Ge4SSeTe2 (Pm) (ordered Pm structure with 17% unlike-atom pairs) was studied in r2SCANh (remark: doubtful: it includes the strain energy of another functional's geometry), where its energy relative to the Pm order with 33% unlike pairs equals 6.597 meV/atom.